| Formula | Case | Functional | Remark | Result |
|---|---|---|---|---|
| bare, unpassivated amorphous InGaZnO₄ | Si atom (in a molecule with no bond to the surface; bonded to 3 H and Si; one of 2 alike) of intact adsorbed Si2H6, coverage 0.86 per nm² | HSE06 ΔSCF on r²SCAN+rVV10 geometries | not checked against measurements; one small patch, and a learned potential made the glass; at best metastable, as a reacted form is lower | core-level Si 2p3/2 binding-energy shift (relative to Si bonded to 3 H and Si in gaseous Si2H6) -0.58 eV |
| hydroxylated monoclinic HfO2(-111), with 2.3 terminal OH and 2.3 bridging OH per nm² | Si atom (bonded to 3 Cl and Si, and to 2 O of the surface) of intact adsorbed Si2Cl6, coverage 0.76 per nm² | r²SCAN ΔSCF on r²SCAN+rVV10 geometries | not checked against measurements; partly dissociated, with a bond stretched by over 18%; at best metastable, as a reacted form is lower | core-level Si 2p3/2 binding-energy shift (relative to Si bonded to 3 Cl and Si in gaseous Si2Cl6) -1.92 eV; initial-state part of the Si 2p3/2 shift (relative to Si bonded to 3 Cl and Si in gaseous Si2Cl6) -0.71 eV; final-state (screening) part of the Si 2p3/2 shift (relative to Si bonded to 3 Cl and Si in gaseous Si2Cl6) -1.21 eV |